First-principles data

Within rigid-ion Morse (force field), ilmenite-type ZnSiO3 (space group R-3) is found to have an energy relative to the Imm2 structure of -115.4 meV/atom.

Within MACE-MPA-0 (machine-learned potential), SiC (silicon carbide) (space group P63/mmc) is found to have an energy relative to the Imm2 structure of 251.0 meV/atom.